AcO(NO3) (Pmmn)
functional: r2SCANh
net spin moment: 0.00 Bohr magnetons per atom

Mg2N3Ta (#44)
functional: DFT (PBE)
net spin moment: 0.00 Bohr magnetons per atom